DFT results

| formula | space group | system | theory | result |
|---|---|---|---|---|
| Ge5SiN8 | Pm | substitutional Ga on the Ge site (Ga_Ge) (site 5 of 5), 1 out of 10 | GGA-PBE | unit-cell parameter a 8.084 Å; cell length b 3.082 Å; c-axis length 8.105 Å; avg. dopant–NN distance (4 neighbors) 1.889 Å; ΔV_atom/V_atom 0.962 % |
| Sn2Si3Ge5 | Cm | neutral Ge antisite on the Si site (Ge_Si) (site 1 of 2), 30-atom supercell | r²SCAN | calculated maximum bandgap in the neighbourhood of the Fermi energy 0.481 eV; calculated HOMO-LUMO gap 0.481 eV |
| (100)-oriented Zn3S2Se surface | Imm2 | 5.7-Å-thick slab | LDA | calculated Eg (direct) 2.239 eV |
| ScN | - | (001) film, about 14 Å thick, with Al for the outermost Sc | GGA-PBEsol | ionization potential (IP) 5.35 eV |